wurtzite CoO(0001) with 5.7 bridging OH per nm² (a model of cobalt's native oxide) versus methylated amorphous SiO2 (a model of SiOCH), with 2.8 Si-CH3 and 1.4 OH per nm², initial uptake of bis(ethylcyclopentadienyl)ruthenium with no inhibitor, precursor pressure at the surface 10 Pa | transition-state theory on r²SCAN+rVV10 (no better than guessing on published processes) (remark: this method missed its lab check on sticking probabilities; first steps on ideal surfaces, not a film's selectivity; one patch of a glass that a learned potential made; the limits are for a further step that takes 1 s or no time; the slab may have a lower form; this approach missed its lab check on selectivity; uptake on SiOCH may be too high; uptake on oxidised Co may be too high) | lower bound of log10 of the oxidized-Co-to-SiOCH uptake-rate ratio at 150 °C 11.7 | upper limit of log10 of the uptake rate on oxidized Co over that on SiOCH at 150 °C 15.6